Computed values

At the r2SCAN+rVV10 level, cesium mercury zinc fluoride (Cs2HgZnF6) in P-6m2, #187 shows a volumetric mass density of 6.08 g cm⁻³, an E_hull (compound itself excluded from the hull) of 22 meV atom⁻¹ and a cohesive energy of the solid of 3.46 eV/atom.